First-principles data

Formula  System  Method  Remark  Piezoelectric strain constant d33 [pm/V]  Piezoelectric strain constant d31 [pm/V]  Piezoelectric strain constant d32 [pm/V]  Piezoelectric strain constant d15 [pm/V]  Piezoelectric strain constant d24 [pm/V]  Clamped-film piezoelectric coefficient d33,f along c [pm/V]
polar orthorhombic (Pca21) ZrO2 with Gd on 6.25% of the cation sites and Nb on 6.25% of the cation sites  stress-free, one quasi-random Zr28Gd2Nb2O64 cell, single domain, axis 1 the long one and 3 along the polarization as counted from fluorite  DFT-PBEsol  not checked against measurements  -2.8  -3.0  -3.0  -3.4  10.9  -4.82